Within WC, the neutral Sn self-interstitial in monoclinic Sn$_{2}$Ge$_{4}$SeTe$_{5}$ in Pm, No. 6 (48-atom cell, chemical potentials of the pure elements) (remark: doubtful: it includes the strain energy of another functional's geometry) is found to have a defect formation energy of 0.44 eV.